Computed values

Mo₄AlMg₃N₈ (space group P6₃/mmc) by hybrid DFT (HSE06) → calculated band-gap energy 0.00 eV
TiMgBi₂O₆ (space group R3) by G0W0 with spin-orbit coupling → calculated band-gap energy 4.00 eV
CO (space group Pnma) by r²SCAN+rVV10 → calculated Eg^dir 6.11 eV
ordered Ge₀.₇₅Si₀.₂₅ (space group P4̄m2), iron-on-germanium substitution by the study of a defect (r²SCAN, against HSE06's band edges) → defect formation energy for a midgap Fermi level, minimized over the allowed atomic chemical potentials 2.90 eV, mid-gap defect formation energy minimised over sites and allowed chemical potentials 2.90 eV
SnPbO₃ (space group I4/m) by DFT (r2SCAN) → formation enthalpy -1.51 eV atom⁻¹
ordered ZnGe₀.₉₃₇₅Si₀.₀₆₂₅As₀.₅P₁.₅ (space group P1) by r²SCANh → formation enthalpy -0.29 eV atom⁻¹
half-Heusler IrMnSb by DFT (r2SCAN) (remark: the magnetic order is undecided) → largest local moment 3.81 μB, magnetization 0.70 T, abs((N_↑ − N_↓)/(N_↑ + N_↓)) at EF 17 %, E(lowest non-FM order) − E(FM) 0.0 meV per magnetic atom [expt.: saturation moment per atom 1.27 μB (C1_b half-Heusler)]
Co₇Mn₂Dy₃(022̄1) slab (space group R3̄m) by DFT (r2SCAN) → surface energy γ 1.83 J m⁻²
Ga8BiAs7 (space group F-43m) by DFT (r2SCAN) → calculated density 5.63 g cm⁻³, energy above the lowest-energy combination of other phases 37 meV/atom, energy of cohesion 3.18 eV atom⁻¹
BaLiP(101̄0) slab (space group P6₃/mmc) by DFT (r2SCAN) → surface energy γ 0.56 J m⁻²
Ho2MgGe2 (space group P4/mbm) by DFT (r2SCAN) → formation enthalpy -0.88 eV atom⁻¹
CuY₃O₆ (space group P1̄) by DFT (r2SCAN) → magnetization M 0.00 Bohr magnetons per atom
B2 ScCd (space group Pm-3m) by DFT (r2SCAN) → formation enthalpy -0.33 eV atom⁻¹
Sn₃Ba₂O₈(100) slab (space group C2/m) by DFT (r2SCAN) → E_vac − E_VBM 3.28 eV
Ag₄NaF₅ (space group I4/m) by DFT (r2SCAN) → bulk modulus K 66 GPa
Sn₃Rb₂O₇ (space group Pnma) by DFT (r2SCAN) → calculated density 5.97 g cm⁻³, energy above the lowest-energy combination of other phases -38 meV/atom, energy of cohesion 4.45 eV atom⁻¹